Computed values

Calculations on SrCa2CuF8 (P-1) with r2SCAN yield a site moments (Cu) of 0.76 μB.

With r2SCAN+U, we obtain for KNpGeBr6 (P-31c) a site moments (Np) of 3.78 μB.

With r2SCAN+U+rVV10, we obtain for copper(II) fluorosulfate (CuS2O6F2) (P-1) a site moments (Cu) of 0.79 μB.

With r2SCAN+rVV10, we obtain for Rb3U3TiS8 (R-3m) a site moments (U) of 2.27 μB and a site moments (Ti) of 1.08 μB.

Calculations on Rb7GdFe6O2(PO4)8 (P-1) with r2SCAN+U yield a site moments (Gd) of 6.85 μB.

Calculations on Sr4InSi (C2/c) with r2SCAN yield a site moments (In) of 0.13 μB.

With r2SCAN, we obtain for BiRhSbO6 (P-31c) a site moments (Rh) of 0.43 μB and a site moments (O) of 0.07 μB.

Calculations on KLi6RhO6 (R-3m) with r2SCAN yield a site moments (Rh) of 0.99 μB and a site moments (O) of 0.12 μB.